DFT results

1T-MnSe2 by r2SCAN → shear modulus G 13 GPa, Young's modulus E 34 GPa
Cu5Cr2O10 (P-1) by r2SCAN+U → V/N 11.8 Å³/atom